| Crystal | Symmetry | Theory | Remark | Magnetization M [μ_B/atom] |
|---|---|---|---|---|
| OsSbS | P21/c | PBE | - | 0.00 |
| rock-salt lanthanum monophosphide | - | r2SCAN | - | 0.00 |
| LuNi₅ | P6/mmm | r2SCAN | - | 0.33 |
| trilithium nitride | Fm3̄m | HSE06 | - | 0.00 |
| NiS₆V₃ | P1 | r2SCAN | the magnetic order is undecided | 0.30 |
| GaLa₂O₆Sc | P2₁/c | r2SCAN | - | 0.00 |
| GeLaRh₄ | P6̄m2 | r2SCAN | - | 0.00 |
| BaBr₃Cs | P2₁/m | HSEsol | - | 0.00 |
| Ba4Fe4O9 | Fmmm | r2SCAN | - | 0.00 |
| MnNa₂Ni₃O₈ | C2/m | r2SCAN | - | 0.36 |
| Cl₅CrRb₂ | I4mm | r2SCAN+rVV10 | - | 0.38 |
| Br₁₀Ce₂Th | I4/mmm | r2SCAN+U | the magnetic order is undecided | 0.15 |
| Co6P | P4/mmm | r2SCAN | - | 1.33 |
| CsBeAs | P63/mmc | r2SCAN | - | 0.00 |
| Ca₄InMg₄Na | P4/m | r2SCAN | - | 0.00 |
| AuNaTe | Cmcm | rev-vdW-DF2 | - | 0.00 |
| LaO₄Pa | I4₁/amd | r2SCAN+rVV10 | - | 0.00 |
| BiFO₂Pb | Pmn2₁ | r2SCAN | - | 0.00 |
| lithium metagallate | P4₁2₁2 | PBEsol | - | 0.00 |
| Fe₅S₈Sn | R3̄m | r2SCAN | - | 0.18 |
| Co₂H₇Y₂ | C2/m | r2SCAN | - | 0.00 |
| Ba₂CuO₆Re | I4mm | r2SCAN | - | 0.00 |
| AsLu₂Se₂Tl | P3̄m1 | r2SCAN | - | 0.00 |
| TiTa2C2 | R-3m | r2SCAN | - | 0.00 |